DFT results

According to DFT-r2SCAN, Ru7Pt [Fmm2] (+2% uniaxial strain along [010], other dimensions held) has a density of states within about 0.2 eV of the Fermi level of 0.891 states/eV per atom, an energy relative to the unstrained cell of 10.70 meV/atom and a uniaxial stress, positive in tension of 12.28 GPa.